{"compound": "wurtzite aluminum nitride", "space_group": "P6₃mc", "system": "missing N atom next to Zr replacing Al (V_N–Zr_Al), charge +1, spin 1/2, about Cs symmetry, nucleus: Al with 3 N at 1.86 to 1.90 Å, 2.91 Å from the atom with the most spin", "method": "PBEsol on HSE06 geometries", "remark": "the isotropic part lacks core polarization", "isotropic component of the aluminum-27 hyperfine interaction [MHz]": 109, "b(²⁷Al) = (A∥ − A_iso)/2 [MHz]": 13.6}
{"compound": "alpha-alumina", "system": "Ge replacing Al next to C replacing O (Ge_Al–C_O), charge +1, spin 1, about C1 symmetry, nucleus: Al with 5 O at 1.82 to 2.04 Å and 1 C at 2.11 Å, 2.11 Å from the atom with the most spin", "method": "r²SCAN on HSE06 geometries", "remark": "the isotropic part lacks core polarization", "isotropic component of the aluminum-27 hyperfine interaction [MHz]": 14.4, "b(²⁷Al) = (A∥ − A_iso)/2 [MHz]": 4.06}